Computed values

With vdW-DF2, we obtain for a (10-10) thin film of MgSc2B6 (film thickness ca. 14 Å, Miller–Bravais indices {11-20} in the underlying hexagonal lattice) a workfunction of 3.99 eV.
Calculations on Sc3CoAu2 (P4/mmm) with DFT-LDA yield a DOS near E_F (about ±0.4 eV) of 0.810 states/eV per atom, a spin polarization near the Fermi level of -0.17 % and a largest atomic spin magnetic moment of 0.356 μB.
Calculations on TiPtGe2 (Pmc2_1) with PET-OMat-S (machine-learned potential) yield a formation energy from the elements of -0.46 eV per atom.
Calculations on Cd2Zn2Hg2S5Te (P1) with DFT-LDA (remark: doubtful: it includes the strain energy of another functional's geometry) yield a formation energy from the elements of -0.50 eV per atom.